r²SCAN run on trigonal SrZn2F6 (#162) finished: electron Fröhlich parameter αe = 4.36, electron-polaron binding energy Eb = 198 meV, electron-polaron mass m_pol = 1.6 m_0, hole Fröhlich parameter αh = 14.9, average longitudinal optical (LO) phonon energy = 43 meV